Compound  Space group  Theory  E_form [eV atom⁻¹]
BaBiSbO6  P312, no. 149  DFT (PBEsol)  -1.74
ThPb  Pm-3m, no. 221  r2SCAN+SOC  -0.36